{"compound": "CsAgSnCl₆ (cesium silver tin chloride)", "space_group": "P312", "method": "HSE06", "lattice constant a [Å]": 6.943, "lattice constant c [Å]": 7.621}